At the GGA-PBEsol level, YTh3P8 (space group Pm) shows a mean distance from Th to its 9 nearest neighbours of 2.950 Å and a mean distance from Y to its 9 nearest neighbours of 2.896 Å.